Calculated properties

Calculations on Ga3Al2N2Sb3 (I-4m2) with TASK yield a calculated band gap of 0.0 eV.